Simulation summary

We ran ωB97M-V//r²SCAN+rVV10 on TiCl4 adsorbed on a full inhibitor layer of acetic acid (bound by AcOH + OH* → C2H3O2* + H2O; 3.4 per nm²), less one molecule per cell, on OH-terminated amorphous SiO2 (4.1 OH nm⁻²) (1.45 nm² periodic slab model) (remark: not checked against measurements; one patch of a glass that a learned potential made; the slab has a lower form) and found that its adsorption energy of the intact molecule, negative when bound is -0.87 eV.